{"compound": "ordered In0.5Al0.5As", "space_group": "P-3m1", "method": "vdW-DF-C09", "density of states within about 0.4 eV of the Fermi level [states/eV per atom]": 0.380}
{"compound": "AgLiMg2", "space_group": "Fm-3m", "system": "(110) facet, 4.7 Å film", "method": "WC", "work function [eV]": 3.59}
{"compound": "Bi2MnSe4", "space_group": "P-1", "system": "Sb_Bi defect (7-fold site), 1 in 8", "method": "r²SCAN", "remark": "not the ground state", "net spin moment of the cell [μB]": 20, "largest spin moment on one atom [μB]": 4.419}
{"compound": "Ge2NiPt", "space_group": "P21/c", "method": "PET-OMat-S (machine-learned potential)", "energy of formation [eV/atom]": -0.37}